DFT results

When the band of the C-H stretch of CH bonded to two C and Hf (5 modes per cell) at the reacting site after the step O-Hf(C5H5)(NMe2)(OH)* + H2O → O-Hf(C5H5)(OH)2* + HNMe2 (earlier: HfCp(NMe2)3 binds at O-H and loses NMe2 as HNMe2, then H2O replaces the grafted group's NMe2 with OH, releasing HNMe2) on α-cristobalite SiO2(101) with 4.9 single silanols per nm² (1.6 nm² cell) is calculated with r2SCAN+rVV10 (remark: such values missed their lab check in r2SCAN+rVV10; the product may have lower forms), the lower end of the band's harmonic frequency range is 3196 cm-1 and the harmonic vibrational frequency of the band's highest mode is 3228 cm-1.

We ran LAK ΔSCF on r2SCAN geometries on a Ga atom (with a share of the trapped electrons; neighbours O at 1.85 and 1.95 Å; nearest metal Zn at 2.43 Å; 3.57 Å from the defect) at interstitial H (charge -1; as a hydroxyl; nearest metals Ga at 2.4 Å, Zn at 2.4 Å, Zn at 2.5 Å, Ga at 3.0 Å and Ga at 3.4 Å) in gallium zinc oxide (amorphous, 2 Ga per 1 Zn) (remark: not checked against measurements; a learned potential made the glass; metals trap two of the electrons; includes a lasting rearrangement of the glass; without the cell's charged background, about 0.2 eV higher per unit of positive charge) and found that its core-electron binding energy shift ΔCEBE of Ga 2p from the Ga mean in the defect-free film is -0.46 eV.

We ran r2SCAN with half a core hole on an O atom (neighbours In at 2.07 Å (which has 6 O), In at 2.14 Å (5 O), In at 2.23 Å (6 O), In at 2.33 Å (6 O)) in indium zinc oxide (amorphous, 2 In per 1 Zn) (no defects, quench #6, broadening = 1 eV, energy calibrated to expt. ZnO peak) (remark: such values missed their lab check; a learned potential made the glass) and found that its O K-edge onset energy (σ = 0.25 Mb) is 531.50 eV, its center of gravity of the O K-edge absorption from 528 to 548 eV is 538.53 eV, its O K-edge XANES peak energy (peak 1 of 2) is 533.6 eV and its O K-edge absorption peak energy (2nd of 2 peaks) is 539.6 eV.

When C on O's site with added H near the interface of amorphous SiO2 on amorphous InGaZnO4 (model 2) (6.6 Å from interface 1 on the amorphous InGaZnO4 side) is calculated with HSE06 (remark: one site in one model; one charge is only metastable; the defect moves or rebonds away from this site; a nearby site is lower; a lower state of another sort isn't counted; includes a wider rearrangement of the stack; an unsure charge correction; its depth differs with its charge; this method missed its lab check), the trap energy E_T − E_V for the +4/+3 transition, with respect to the a-InGaZnO4 valence band is 6.33 eV.

We ran PBEsol on r2SCAN geometries on vacancy-assisted iridium migration in hexagonal molybdenum phosphide in P-6m2 (on the P sublattice, in a pair with one P vacancy) (remark: the same calculation in r2SCAN missed its lab check; an upper bound) and found that its activation energy of diffusion at a fixed vacancy concentration is 1.41 eV.

We ran r2SCAN on an O atom (bonded to 2 In and 1 Ga; 3.93 Å from the defect) at interstitial H (charge -1; as a hydroxyl; nearest metals Zn at 2.3 Å, In at 2.5 Å, Zn at 2.5 Å, In at 2.7 Å and In at 3.0 Å) in amorphous indium gallium zinc oxide with an atomic ratio of In:Ga:Zn = 3:1:1 (remark: not checked against measurements; a learned potential made the glass; metals trap two of the electrons, and in HSE06 such forms are almost never as stable as charge +1; without the cell's charged background, about 0.2 eV higher per unit of positive charge; with the core hole its sign may differ) and found that its initial-state O 1s binding energy relative to the average for oxygen in the defect-free film is -0.32 eV and its initial-state O 1s core-level binding energy shift relative to the same atom in the defect-free structure is 0.02 eV.

We ran RPBE//rev-vdW-DF2 on the reaction HCOOH* → CHOH* + O* on Ru(0001) precovered with 2.9 PF3 per nm² (1.02 nm² cell) (remark: an adsorbed state may be short-lived) and found that its reverse reaction barrier with respect to separately adsorbed products is 1.03 eV.

When the band of the rock of CH3 bonded to C (mixed with the twist of CH2 bonded to C and Zn; the highest in wavenumber of 5 such; one mode per cell) at the reacting site after the step ZnEt2 → ZnEt* + Et* on bare molybdenum (110) substrate (in-plane cell area of 1.1 nm²) is calculated with rev-vdW-DF2 (remark: not checked against measurements; the product may have lower forms), the per-cell infrared absorption intensity for light polarized normal to the surface is 0.0 km/mol.

We ran r2SCAN on a Zn atom (bonded to 4 O; 3.08 Å from the defect) at interstitial H (charge -1; as H on metal; nearest metals Zn at 1.7 Å, Ga at 1.7 Å, Ga at 2.7 Å, Zn at 2.8 Å and Zn at 3.1 Å) in gallium zinc oxide (amorphous, 1 Ga per 2 Zn) (remark: such values missed their lab check; a learned potential made the glass; usually not the lowest form at this charge) and found that its ⁶⁷Zn NMR quadrupolar coupling parameter C_Q is 25.4 MHz and its quadrupolar asymmetry parameter η_Q is 0.61.

When a complex of an interstitial nitrogen atom and an arsenic-for-silicon substitution in 4H-silicon carbide (energetically preferred configuration in each charge state) is calculated with HSE06 (remark: its two charges lie on unlike sites or axes; not checked against measurements), the CTL (+1/0) referenced to the valence band edge, cell volume changed hydrostatically by -1.5% is 1.547 eV, the CTL (+1/0) referenced to the valence band edge, cell volume changed hydrostatically by +1.5% is 1.599 eV, the thermodynamic transition level ε(+1/0) relative to the valence band maximum under -2% biaxial strain in the (001) plane is 1.605 eV, the thermodynamic transition level ε(+1/0) relative to the valence band maximum under +2% biaxial strain in the (001) plane is 1.333 eV, the (+1/0) charge transition level above the VBM at -1% strain under uniaxial stress along [100], most favorable defect orientation is 1.517 eV and the (+1/0) charge transition level above the VBM at +1% strain under uniaxial stress along [100], most favorable defect orientation is 1.498 eV.

We ran r2SCAN+rVV10//rev-vdW-DF2 on the reaction Si2H6* → 2 SiH3* on Si-terminated CoSi2(111) precovered with 1.3 iPr-amd per nm² (1.49 nm² cell, iPr-amd: N,N'-diisopropylacetamidinate) (remark: the same calculation in rev-vdW-DF2 missed its lab check on clean surfaces' barriers) and found that its transition-state energy relative to the adsorbed reactant is 0.92 eV, its reverse reaction barrier with respect to separately adsorbed products is 2.62 eV and its TS energy vs. gas-phase reactant is 0.62 eV.

When a vanadium-for-silicon substitution in orthorhombic iridium monosilicide in Pnma (chemical-potential range limited by precipitation of the pure elements or by vacancies forming spontaneously, without other compounds as competing phases) is calculated with RPBE on r2SCAN geometries (remark: not checked against measurements), the defect formation energy of dissolved V, Ir-rich chemical potentials, bulk V reference is -0.09 eV and the defect formation energy of dissolved V, Si-rich chemical potentials, bulk V reference is 1.24 eV.

We ran ωB97X-D3(BJ) on the gas-phase abstraction reaction of B(CH3)3 with CF3 to give B(CH2)(CH3)2 and CHF3 and found that its activation entropy at 298 K and 1 bar relative to the separated reactants on the doublet surface is -147.9 J/(mol K) and its zero-point vibrational energy contribution to the enthalpy of activation from separated reactants along the doublet path is -9.1 kJ mol⁻¹.

When an extra Mo atom in amorphous SiOₓ with x = 1.75 (charge +1, mean over cells' lowest sites) is calculated with r2SCAN (remark: the glass is a bond-switching model), the N↑ − N↓ is 5 Bohr magnetons.

We ran r2SCAN on an O atom (neighbours Zn at 1.88 Å (which has 3 O), In at 2.07 Å (5 O), In at 2.15 Å (5 O), Zn at 2.22 Å (5 O)) in amorphous In-Ga-Zn oxide (In:Ga:Zn = 2:1:3) (defect-free, quenched sample 3) (remark: not checked against measurements; a learned potential made the glass) and found that its initial-state O 1s binding energy relative to the average for oxygen in the defect-free film is 0.32 eV.

When a complex of a zinc vacancy and a tin-for-gallium substitution in monoclinic IGZO in P2/m (cation-ordered structure, total magnetic moment 1 μB for q = +2 and 0 μB for q = +1) is calculated with DD-r2SCAN (remark: one charge is never the lowest (negative U)), the (2+/+) double donor level above the valence band is 1.61 eV and the (2+/+) double donor level below the conduction band is 2.47 eV.

When a ferroelectric o-phase (Pca21) ZrO2 (001) layer between two grounded Ti-terminated TiN (111) contacts (8 cation planes thick, rock-salt TiN strained to fit the film, abrupt single-domain model, polarization counted from cubic fluorite, with 1/2 O removed and 1/2 F added for each outermost cation at its top interface, polarized toward the top interface) is calculated with PBEsol on r2SCAN+rVV10 geometries (remark: not checked against measurements), the through-thickness electric field in the film (positive along P, negative against it) is -0.8 MV/cm.

We ran RPBE//rev-vdW-DF2 on the reaction ZnCl2* → ZnCl* + Cl* on W(110) (remark: this method puts whole depositions too far uphill) and found that its reaction energy with each species adsorbed separately is -0.68 eV.

When Y on Hf's site next to Y on Hf's site in monoclinic HfO2 in P21/c (charge -1, spin 1/2, about C1 symmetry, nucleus: Y with 7 O at 2.17 to 2.34 Å, part of the defect, 2.33 Å from the atom with the most spin) is calculated with PBEsol on HSE06 geometries (remark: a lower, rearranged state exists), the spin density integrated over the atom's Voronoi cell is -0.005 electrons.

When a gold-for-nitrogen substitution in tetragonal Nb4N3 in I4/mmm (most stable of the symmetry-inequivalent sites) is calculated with optB86b-vdW on r2SCAN geometries (remark: not checked against measurements), the dissolution energy of Au with bulk Au and N2 as reference states is 7.92 eV.

When a complex of an interstitial nitrogen atom and substitutional germanium in diamond cubic silicon (M_tot = 1 μ_B at q = 0, M_tot = 0 μ_B at q = -1, metastable state at q = 0) is calculated with r2SCAN (remark: such barriers missed their lab check, and real ones can be far lower), the Marcus electron-capture barrier, q = 0 is 0.67 eV and the Marcus-theory energy barrier to hole capture, initial charge -1 is 0.00 eV.

We ran r2SCAN+rVV10 on antipolar orthorhombic (Pbca) Hf0.5Zr0.5O2 with Si on 3.12% of cation sites and uncompensated O vacancies on 3.12% of O sites (σ = 0, single SQS configuration, Zr16Hf15SiO62) (remark: not checked against measurements; an electronic state is unsure) and found that its computed VBM–CBM gap (counting any defect levels) is 1.03 eV.

When the aqueous cleavage of the Hf-N bond of Hf(NH2)3-NHHf(NH2)3 (a cluster model of a nitrogen-rich nitride of Hf) by H2O2 (keeping its O-O bond) (3 additional explicit waters, etchant concentration 1 mol/L, via initial coordination of the entering group to the metal) is calculated with ωB97M-V/SMD//B3LYP-D4 (remark: this method missed its lab check; the change with temperature is unreliable; rough, as its top isn't a saddle; the metal has fewer neighbors than in many solids, so may react far more easily than its film; the metal may hold too few waters; ωB97M-V's barriers on metals are below measured ones; forms with a further bridge, which can be much lower, were left out), the log10 of the per-bond transition state theory rate in s⁻¹ at 80 °C in 1 M etchant is 5.1.

We ran rev-vdW-DF2 on H atom on the mixed Al/Ni-terminated NiAl(110) surface bearing 3.2 CH2CHCH2/nm² (in-plane cell area 0.94 nm²) (remark: the layer rearranges into a lower form than its reference) and found that its minimum adsorbate–surface H–Ni distance is 1.68 Å and its minimum adsorbate–surface H–Al distance is 1.98 Å.

When yttrium impurity atoms dissolved in cubic zirconium carbide in Fm-3m (chemical-potential range limited by precipitation of the pure elements or by vacancies forming spontaneously, without other compounds as competing phases) is calculated with r2SCAN (remark: this method missed its lab check; this route is in doubt), the activation energy for Zr-vacancy-mediated diffusion at equilibrium under Zr-rich conditions, referenced to the most stable site is 11.62 eV and the activation energy for Zr-vacancy-mediated diffusion at equilibrium under C-rich conditions, referenced to the most stable site is 10.48 eV.

When cubic cobalt aluminide in Pm-3m (uniaxial tension along [111] superimposed on a constant hydrostatic pressure of 4 GPa, other stress components relaxed, stress and strain relative to the hydrostatic state) is calculated with RPBE, the true tensile stress at 1% strain is 3.31 GPa, the true tensile stress at 2.5% strain is 7.73 GPa, the true tensile stress at 5% strain is 13.7 GPa, the true tensile stress at 7.5% strain is 18.4 GPa, the true tensile stress at 10% strain is 22.0 GPa and the true tensile stress at 12.5% strain is 24.5 GPa.

When the elementary step CH2CHCH2(ads) → CH2CHCH(ads) + H(ads) on SiCl-precovered (5.7 nm⁻²) δ-Ni2Si(100) with Ni termination, indexed in the b < a < c setting (in-plane cell area 1.05 nm²) is calculated with r2SCAN+rVV10//rev-vdW-DF2 (remark: the same calculation in rev-vdW-DF2 missed its lab check on clean surfaces' barriers; the layer rearranges into a higher form than its reference, and a lower one may exist), the transition-state energy relative to the adsorbed reactant is 1.37 eV, the reverse reaction barrier with respect to separately adsorbed products is 0.93 eV and the E_TS(covered) − E_TS(clean), both relative to the gas phase is 1.05 eV.

We ran DD-PBE0 on HSE06 geometries on a molybdenum-for-zinc substitution in wurtzite zinc oxide (charge +3, spin 1/2, about Cs symmetry, nucleus: Mo with 5 O at 1.79 to 2.16 Å, part of the defect and with the most spin) (remark: not checked against measurements) and found that its ⁹⁵Mo quadrupolar coupling constant C_Q is -5.64 MHz.

We ran r2SCAN with HSE06 band edges on Gd on Al's site in zinc-blende AlP in F-43m (with the pure elements as reservoirs) (remark: the guest's 4f shell is frozen; not checked against measurements) and found that its ΔH_f (E_F = E_VBM + E_g/2) is 0.20 eV and its ground-state defect charge for E_F − E_V = E_g/2 is 0.00 e.

We ran DD-PBE0 on r2SCAN geometries on an Ag atom inserted into amorphous Si3N4 (in charge state +2, E_F = (E_VBM + E_CBM)/2, averaged over the most favourable site per cell) (remark: not checked against measurements; a learned potential made the glass; charge or spin leaves the guest in some cells; the guest binds to a flaw of the glass in some cells) and found that its solution energy referenced to the isolated Ag atom is 1.10 eV.

We ran DD-PBE0 on HSE06 geometries on a complex of a germanium-for-aluminum substitution and a fluorine-for-oxygen substitution in sapphire (alumina) (charge -1, spin 1/2, about C1 symmetry, nucleus: F with 3 Al at 1.80 to 2.02 Å, part of the defect, 2.24 Å from the atom with the most spin) (remark: this charge is never the stable one) and found that its isotropic ¹⁹F hyperfine coupling constant is -108 MHz, its ¹⁹F dipolar hyperfine coupling T (A∥ = A_iso + 2T) is 24.2 MHz and its spin density integrated over the atom's Voronoi cell is 0.017 electrons.

When a Zn atom (bonded to 5 O; 3.96 Å from the defect) at an O vacancy (charge 0; the missing O was bonded to 1 Ga and 3 Zn; nearest metals Zn at 1.5 Å, Zn at 1.6 Å, Zn at 1.9 Å, Ga at 1.9 Å and Zn at 3.7 Å) in gallium zinc oxide (amorphous, 1 Ga per 1 Zn) is calculated with HSE06 on r2SCAN geometries (remark: such values missed their lab check; a learned potential made the glass), the ⁶⁷Zn NMR quadrupolar coupling parameter C_Q is -23.2 MHz.